First-principles data

| Crystal | Symmetry | Theory | Remark | Result | measured |
|---|---|---|---|---|---|
| Cs2YbCl4 | I4/mmm | r2SCAN shifted to the HSE06 gap + SOC | - | ordinary-ray index of refraction at a wavelength of 589 nm 1.74; refractive index n_c at 589 nm 1.68 | - |
| Cr8Fe2NiCuS16 | R3m, No. 160 | r2SCAN meta-GGA | - | 3d orbital population per Cu atom (occupied states) 9.7; band center ε_3d − E_VBM of occupied Cu states -1.99 eV; 3d orbital population per Ni atom (occupied states) 8.6; band center ε_3d − E_VBM of occupied Ni states -1.98 eV; 3d orbital population per Fe atom (occupied states) 6.2; band center ε_3d − E_VBM of occupied Fe states -4.26 eV | - |
| La2Pd4AuGe3 | P-4m2 | r2SCAN meta-GGA | - | width of the photon-energy range with hyperbolic dispersion 0.00 eV; average interband dielectric loss factor ε″ over the 800–2500 nm band 35 | - |
| MnCu2GeTe2S2 | Fmm2, No. 42 | r2SCAN meta-GGA | - | ⟨V_Bader⟩(Cu) 15.2 Å^3; ⟨V_Bader⟩(Mn) 15.3 Å^3; ⟨V_Bader⟩(Ge) 17.1 Å^3; ⟨V_Bader⟩(Te) 35.2 Å^3; ⟨V_Bader⟩(S) 25.2 Å^3 | - |
| Pd4Se | Fdd2, No. 43 | r2SCAN meta-GGA | - | unscreened Drude ħω_p 2.64 eV; smallest principal value of unscreened ħω_p 1.95 eV; −ε_1/ε_2 at 633 nm 0.27; opaque-surface solar absorptance α_sol 39 %; visible light transmission (VLT) through a 10 nm film 25 %; width of the photon-energy range with hyperbolic dispersion 0.00 eV | - |
| Pt2MnHf | P4/mmm, No. 123 | r2SCAN meta-GGA | - | D(E_F) 0.32 per eV per atom | - |
| monoclinic lanthanum cobalt manganite | - | r2SCAN+U | - | 3d orbital population per Mn atom (occupied states) 4.8; band center ε_3d − E_VBM of occupied Mn states -4.24 eV; 2p orbital population per O atom (occupied states) 4.9; band center ε_2p − E_VBM of occupied O states -2.93 eV | - |
| tantalum ditelluride | Pnma, No. 62 | r2SCAN+rVV10 | - | 5d orbital population per Ta atom (occupied states) 4.1; occupied Ta 5d band center relative to the Fermi level -2.26 eV; 5s orbital population per Te atom (occupied states) 1.8; occupied Te 5s band center relative to the Fermi level -11.25 eV; 5p orbital population per Te atom (occupied states) 4.2; occupied Te 5p band center relative to the Fermi level -2.92 eV | - |
| SnEr3Li3S8 | R-3m, No. 166 | r2SCAN shifted to the HSE06 gap | 4f levels left out | calculated absorption onset energy minus bandgap 0.15 eV; energy at which direct absorption first reaches 10 per micrometre 3.48 eV; direct-transition absorption coefficient α(589 nm) 1.4 per μm; limiting efficiency of a 0.5-micrometre-thick solar cell based on the direct absorption spectrum 20.4 % | - |
| BaB4O6F2 | P21/c, No. 14 | r2SCAN meta-GGA | - | G-modulus 31.3 GPa; modulus of elasticity 77.5 GPa; Poisson's ratio ν 0.24; theoretical density 3.58 g/cc; bulk modulus −V(∂P/∂V) 38.4 GPa; universal anisotropy 6.5 | - |
| C20H16Cl2N2O4Zn2 | P-1, No. 2 | r2SCAN+rVV10 | - | density-of-states mass m_d* for holes 15 m_0; valence band effective density of states N_v at 300 K 1.5e+21 cm⁻³; energy separation ΔE to the next valence band 0.00 eV | - |
| Al4NiThSi2 | P4/mmm, No. 123 | r2SCAN meta-GGA | - | average interband dielectric loss factor ε″ over the 800–2500 nm band 41 | - |
| cobalt borate phosphate | Cm, No. 8 | r2SCAN+U | - | elastic constant C46 1.4 GPa | - |
| LiCaP3O9 | P-1 | r2SCAN meta-GGA | - | G-modulus 33.2 GPa; modulus of elasticity 83.0 GPa; Poisson's ratio ν 0.25; theoretical density 2.84 g/cc; bulk modulus −V(∂P/∂V) 49.9 GPa; universal anisotropy 1.4 | - |
| CoCuLiF6 | P42nm, No. 102 | r2SCAN+U | - | V_zz(Li) -0.12 ×10²¹ V/m²; η_Q(Li) 0.14; modulus of the lithium nuclear quadrupole coupling e²Qq/h 0.116 MHz; frequency of the uppermost Li NQR line 0.058 MHz; V_zz(Cu) 29.1 ×10²¹ V/m²; η_Q(Cu) 0.19 | - |
| La8IrGa3 | P63mc | r2SCAN meta-GGA | - | E_form -0.56 eV/atom | - |
| Sn2NiCa | P21/m, No. 11 | r2SCAN meta-GGA | - | E_form -0.47 eV/atom | - |
| In4RuLa | Pmma, No. 51 | r2SCAN meta-GGA | - | 5s orbital population per In atom (occupied states) 1.0; occupied In 5s band center relative to the Fermi level -5.61 eV; 5p orbital population per In atom (occupied states) 2.0; occupied In 5p band center relative to the Fermi level -2.92 eV | - |
| Pu3TeBr7 | P3m1 | r2SCAN+rVV10 | - | E_form -1.78 eV/atom | - |
| Ni3CuO6 | Cmmm, No. 65 | r2SCAN+U | - | theoretical density 5.88 g/cc | - |
| BaPd2Ga3 | Cmcm | r2SCAN meta-GGA | - | σ_abs/V for a small spherical nanoparticle in water at λ = 400–700 nm 20 μm²/μm³; σ_abs/V for a small spherical nanoparticle in water at λ = 700–1350 nm 6.0 μm²/μm³ | - |
| RhV2Ta | Ama2, No. 40 | r2SCAN meta-GGA | - | ħω_p 3.57 eV; rms electron group velocity at E_F 3.86 ×10⁵ m/s; figure of merit ρ_0λ 15.4 ×10⁻¹⁶ Ω m²; lowest free-carrier plasma energy 3.50 eV; largest principal plasma frequency 3.61 eV; resistivity × MFP along the best axis 15.0 ×10⁻¹⁶ Ω m² | - |
| ZrInS2 | P3m1, No. 156 | r2SCAN+rVV10 | - | reflectance (λ = 450 nm) 44 %; reflectance (λ = 550 nm) 31 %; reflectance (λ = 633 nm) 32 %; reflectance (λ = 650 nm) 32 % | - |
| In4MgGeSe8 | R3m, No. 160 | r2SCAN+rVV10 | - | Re ε_r at 633 nm wavelength 11; imaginary permittivity ε″ at 633 nm 3.2 | - |
| Np2ScRb3S6 | C2/m, No. 12 | r2SCAN+rVV10 shifted to the HSE06 gap | - | n(0) 2.42; high-frequency dielectric constant 5.83; refractive index n (λ = 589 nm) 2.67; birefringence in the long-wavelength limit 0.424; birefringence at 589 nm 0.648; energy at which direct absorption first reaches 1 per micrometre 1.66 eV | - |
| jacutingaite (Pt2HgSe3) | - | r2SCAN meta-GGA | - | D(E_F) 0.12 per eV per atom | - |
| C13H12O5 | P21 | r2SCAN+rVV10 shifted to the HSE06 gap | - | refractive index along the b axis at 589 nm 1.72; index of refraction for 589 nm light polarized perpendicular to the bc-plane 1.75; refractive index n_c at 589 nm 1.77 | - |
| Bi3La8AsTe4 | R-3m, No. 166 | r2SCAN+rVV10 | - | elastic constant C11 99.4 GPa; elastic constant C12 30.9 GPa; elastic constant C13 45.8 GPa; elastic constant C33 81.1 GPa; elastic constant C44 49.6 GPa; elastic constant C14 -22.1 GPa | - |
| AgLa2Sb4 | P-4m2, No. 115 | r2SCAN+rVV10 | - | density of states at the Fermi level with spin-orbit coupling 0.46 per eV per atom | - |
| Tl2Sc2Gd2O | I4/mmm, No. 139 | r2SCAN meta-GGA | - | magnetization M 0.00 Bohr magnetons per atom | - |
| iron arsenic sulfide | Pmn21, No. 31 | r2SCAN meta-GGA | - | calculated energy band gap 0.00 eV | FeAsS (P21/c): band gap = 0.78 eV |
| Cu3Rh3Se8 | R-3m | r2SCAN meta-GGA | - | N_3d(E_F) of Cu in states/(eV·Cu atom) 0.51; N_4d(E_F) of Rh in states/(eV·Rh atom) 0.74; N_4p(E_F) of Se in states/(eV·Se atom) 0.88 | - |